Simulation summary

| Crystal | Space group | System | Functional | Result |
|---|---|---|---|---|
| Zr$_2$TaNbN$_4$ (zirconium tantalum niobium nitride) | Pmm2, no. 25 | (001) biaxial strain, ε = +2% | r2SCAN | longest N bond length in the first coordination shell 2.316 Å; strain along the (001) plane normal -1.129 % |
| YSc$_4$N$_5$ (yttrium scandium nitride) | Immm, no. 71 | (001) biaxial strain, ε = -1.5% | PBE | longest N bond length in the first coordination shell 2.371 Å; strain along the (001) plane normal 0.728 % |
| HfSi$_5$N$_8$ | Pm, no. 6 | (001) biaxial strain, ε = +3.6% | PBEsol | longest N bond length in the first coordination shell 1.838 Å; strain along the (001) plane normal -2.873 % |
| Sc$_6$GaN$_7$ (scandium gallium nitride) | Immm, no. 71 | (100) biaxial strain, ε = -1% | PBEsol | longest N bond length in the first coordination shell 2.228 Å; strain along the (100) plane normal 0.487 % |
| TaNbN$_2$ (tantalum niobium nitride) | Pmm2, no. 25 | - | PBEsol | longest N bond length in the first coordination shell 2.229 Å |
| WMoN$_2$ (tungsten molybdenum nitride) | Imm2, no. 44 | uniaxial strain ∥ [010]: +2.4% | PBE | longest N bond length in the first coordination shell 2.265 Å; mean transverse normal strain -0.677 % |
| ZrNbW$_2$N$_4$ (zirconium niobium tungsten nitride) | Pmm2, no. 25 | - | r2SCAN | longest N bond length in the first coordination shell 2.292 Å |
| Sc$_3$InN$_4$ (scandium indium nitride) | C2/m, no. 12 | uniaxial strain ∥ [001]: -0.75% | PBE | longest N bond length in the first coordination shell 2.351 Å; mean transverse normal strain 0.149 % |
| YSc$_4$InN$_6$ (yttrium scandium indium nitride) | Cm, no. 8 | uniaxial strain ∥ [010]: -3% | r2SCAN | longest N bond length in the first coordination shell 2.472 Å; mean transverse normal strain 0.796 % |
| Ga$_2$MgGeN$_4$ | Pmm2, no. 25 | (001) biaxial strain, ε = -2% | PBEsol | longest N bond length in the first coordination shell 2.075 Å; strain along the (001) plane normal 2.257 % |
| Ta$_2$W$_3$MoN$_6$ (tantalum tungsten molybdenum nitride) | Amm2, no. 38 | uniaxial strain ∥ [010]: +1.5% | PBE | longest N bond length in the first coordination shell 2.237 Å; mean transverse normal strain -0.330 % |
| YIn$_3$N$_4$ (yttrium indium nitride) | Cmmm, no. 65 | - | PBE | longest N bond length in the first coordination shell 2.412 Å |